GGA-PBEsol run on In2BrCl [Pmmn], 2 + 2 superlattice (remark: doubtful) finished: one-third of the trace of the high-frequency dielectric tensor = 6.832, polarization-averaged long-wavelength refractive index = 2.614